First-principles data

Within optB88-vdW//rev-vdW-DF2, CH₃O* on Cl-precovered Rh(211), 5.6 Cl nm⁻² (in-plane cell area 1.07 nm²) (remark: the same calculation in rev-vdW-DF2 missed its lab check on clean surfaces) is found to have a formation energy relative to CH₄(g), H₂O(g) and H₂(g) of 1.04 eV and an adsorption energy relative to that on the clean surface (positive = destabilized) of 0.73 eV. COOH* on O-precovered Ru(0001), 9.8 O nm⁻² (in-plane cell area 1.02 nm²) was studied in rev-vdW-DF2 (remark: this method missed its lab check on clean surfaces), where its formation energy relative to H₂O(g), CH₄(g) and H₂(g) equals 1.42 eV and its adsorption energy relative to that on the clean surface (positive = destabilized) equals 0.41 eV. nitrogen vacancy near the Al₂SiO₅/GaN(0001) interface (1.5 Å into the GaN from interface 1, the Ga face, (0001), of GaN against Al2SiO5, at a site bonded to 4 Ga, Fermi level at the VBM of GaN, against N2 molecules) was studied in HISS (remark: one site in one model; a charge may be bound only by the small cell; not checked against measurements), where its E_form(q = -2) equals 12.80 eV. the CCHCO adsorbate on Ir(100) was studied in RPBE//rev-vdW-DF2 (remark: the same calculation in rev-vdW-DF2 missed its lab check), where its formation energy relative to CH₄(g), H₂O(g) and H₂(g) equals 4.51 eV. Within RPBE//rev-vdW-DF2, Al(C₂H₅)I adsorbate on Al/Cu-terminated η2-CuAl(001) slab (axes b < c < a) (remark: the same calculation in rev-vdW-DF2 missed its lab check) is found to have a formation energy w.r.t. Al(s) + CH₄(g) + HI(g) + H₂(g) of 0.04 eV. Ti(cyclo[CCHCHCHCHCH])(C6H6) adsorbed on Si/Ti-terminated Ti5Si3(0001) was studied in rev-vdW-DF2 (remark: this method missed its lab check; the program warned about an electronic state), where its formation energy relative to Ti(s), CH₄(g) and H₂(g) equals 8.76 eV. interstitial O close to the interfaces between SiO₂ and both polar basal faces of 4H-SiC (model 3) (1.0 Å into the amorphous SiO2 from interface 1, the Si face, (0001), of 4H-SiC against SiO2, bonded to 2 Si at charge 0, bonded to 2 Si at charge -2, Fermi level at the VBM of 4H-SiC, against O2 molecules) was studied in HISS (remark: one site in one model; its rebonding leaves an atom further out short of a bond; the defect moves or rebonds away from this site; not checked against measurements), where its E_form(q = -1) equals 0.74 eV. the Al(CH₃CH(CH₂)CH₃)(CH₃) adsorbate on the Al-terminated ZrAl₃(110) surface (D0₂₃ structure) was studied in rev-vdW-DF2 (remark: this method missed its lab check; some starts fell apart, so it may be short-lived), where its formation energy relative to Al(s), CH₄(g) and H₂(g) equals 2.30 eV. Within DFT-HSE06, an O vacancy in amorphous In-Si oxide (In:Si = 14:1) (mean over 3 sites with 2 In + 1 Si around the O site, Fermi level at the conduction band minimum, against ½O2) (remark: a learned potential made the glass; not checked against measurements; some of its traps are shallow in r2SCAN, and may ionise in a larger cell) is found to have an E_form, charge state 0 of 4.67 eV. Within DD-PBE0, O interstitial in amorphous In-Ga-Zn-O (In:Ga:Zn = 3:2:1) (at a site where it rests at charge 0 as a peroxide ion, with O bonded to In at 2.28 Å, In at 2.43 Å, In at 2.49 Å, and O bonded to In at 2.14 Å, In at 2.20 Å, In at 2.43 Å, Fermi level at the conduction band minimum, against ½O2) (remark: a learned potential made the glass; not checked against measurements, and a related check on crystals missed; one site in one model) is found to have an E_form, charge state 0 of 1.23 eV and an E_form, charge state -2 of -2.21 eV. atomic Ni adsorbed on Al/Ni-terminated NiAl(110) precovered with 4.3 Al(CH3) per nm² (in-plane cell area 0.94 nm²) was studied in r2SCAN+rVV10//rev-vdW-DF2 (remark: the same calculation in rev-vdW-DF2 missed its lab check on clean surfaces), where its E_form relative to bulk Ni equals -0.41 eV and its adsorption energy relative to that on the clean surface (positive = destabilized) equals -1.61 eV. Within HISS, interstitial copper near the interface between amorphous HfO₂ and the underlying amorphous In₃GaZn₂O₈ (0.5 Å into the amorphous In3GaZn2O8 from interface 2, bonded to 4 O + 1 Zn at charge +3, bonded to 2 O + 1 Zn at charge +1, Fermi level at the VBM of amorphous In3GaZn2O8, against fcc Cu) (remark: one site in one model; includes a wider rearrangement of the stack; a hybrid's energy for a metal is a doubtful reference; not checked against measurements) is found to have an E_form(q = +2) of -4.68 eV and an E_form(q = +1) of -1.94 eV. substitutional In on an Hf site near the amorphous HfO₂/amorphous InGa₃Zn₂O₈ interface (0.4 Å into amorphous HfO₂ from interface 1, site bonded to 6 O, EF at the VBM of amorphous InGa₃Zn₂O₈, vs tetragonal In and hcp Hf) was studied in DFT-HSE06 (remark: one site in one model; not converged with the cell's size; a hybrid's energy for a metal is a doubtful reference; not checked against measurements), where its E_form(q = +1) equals 5.47 eV. Within r2SCAN+rVV10//rev-vdW-DF2, CHCHCCHCHCHC adsorbed on the (010) surface of NiSi with mixed Ni/Si termination (lattice parameters b < a < c) (remark: the same calculation in rev-vdW-DF2 missed its lab check; the surface itself rearranges) is found to have a formation energy relative to CH₄(g) and H₂(g) of 7.15 eV. Within r2SCAN+rVV10//rev-vdW-DF2, adsorbed SiH₃SiHSiH₃ on Si-terminated Mo₃Si(110) carrying 8.9 pre-adsorbed Cl per nm² (in-plane cell area 1.35 nm²) (remark: the same calculation in rev-vdW-DF2 missed its lab check on clean surfaces; the layer rearranges into a higher form than its reference, and a lower one may exist) is found to have a formation energy relative to SiH₄(g) and H₂(g) of 0.41 eV. In on Al's site near the interface of amorphous Al2O3 on amorphous InGaZn4O7 (0.9 Å into the amorphous Al2O3 from interface 2, at a site bonded to 5 O, Fermi level at the VBM of amorphous InGaZn4O7, against tetragonal In and fcc Al) was studied in HISS (remark: one site in one model; a hybrid's energy for a metal is a doubtful reference; not checked against measurements), where its E_form(q = 0) equals 4.56 eV.